DFT results

formula	space group	case	theory	volume [Å³/atom]
KRhF6	R-3	under an applied pressure of 10 GPa	r2SCAN	11.5